First-principles data

formula	space group	system	method	remark	result
CuGaTi2O6	R3	+1.6% uniaxial strain along [1-100]	DFT (PBE)	-	elastic strain energy 1.510 meV/atom; applied uniaxial stress (σ > 0 for tension) 2.983 GPa
CoAgAl2	P4/mmm, #123	-1% uniaxial strain along [001]	DFT (PBEsol)	without LO-TO splitting	top zone-centre optical mode 358 cm⁻¹
ordered Ge0.25Sn0.75S0.75Se1.25	P3m1, #156	-	rev-vdW-DF2	-	formation energy from the elements -0.32 eV atom⁻¹
Hg6Si2O7	-	sheet, -1.2% uniaxial strain along a shortest lattice vector	DFT (PBE)	-	CBM depth below vacuum 3.58 eV
breithauptite (nickel monoantimonide)	P6_3/mmc, #194	+2% uniaxial strain along [0001], other dimensions held	DFT (PBEsol)	-	lowest optical-branch frequency at the BZ center (negative for an imaginary mode) 131.7 cm⁻¹
Cs4Ge3S3	Fmm2	-	r2SCAN meta-GGA	-	volume 36.9 A^3/atom
Fe2Rh3In	P-3m1, #164	+0.5% biaxial strain in the (11-20) plane	DFT (PBEsol)	-	cell length a 4.298 Å; c 5.349 Å; density 10.44 g/cc; mean nearest-neighbor separation 2.580 Å; distance from rhodium to the closest atom in its first coordination shell 2.547 Å; maximum first-shell bond length around rhodium 3.218 Å
In3Ga2AlP6	C2	on the lattice of In3Ga2AlAs6	DFT (PBEsol)	-	mean nearest-neighbor separation 2.510 Å; average of the 4 shortest interatomic distances from the P site 2.545 Å
SbCoS3	P4mm, #99	-	rev-vdW-DF2	-	cell length a 4.252 Å; c 5.315 Å; density 4.785 g/cc; mean nearest-neighbor separation 2.288 Å
TaW2MoP4	Pmm2	+3% uniaxial strain along [100]	SevenNet-0 (machine-learned potential)	-	elastic strain energy 4.753 meV/atom; applied uniaxial stress (σ > 0 for tension) 3.363 GPa
In2GaP3	Cm, #8	-	LAK	doubtful: it includes the strain energy of another functional's geometry	formation energy from the elements -0.47 eV atom⁻¹
ordered In0.5Ga0.5As0.875Sb0.125	Amm2, #38	-2.4% uniaxial strain along [100]	DFT (PBEsol)	-	cell length a 4.096 Å; length of lattice vector b 8.385 Å; c 24.05 Å; density 5.566 g/cc; mean nearest-neighbor separation 2.516 Å; distance from gallium to the closest atom in its first coordination shell 2.469 Å
AgScSe2	I41/amd	-	DFT (PBE)	-	calculated band gap 0.27 eV
IrRuNi6Si8	Pm, #6	-	MACE-MPA-0 (machine-learned potential)	-	lowest optical-branch frequency at the BZ center (negative for an imaginary mode) 83.30 cm⁻¹
gallium monotelluride	-	2D sheet	PBE+D4	-	ionization energy 5.32 eV
ZrSiGe2	P3m1, #156	-	PET-OMat-S (machine-learned potential)	-	lowest optical-branch frequency at the BZ center (negative for an imaginary mode) -30.50 cm⁻¹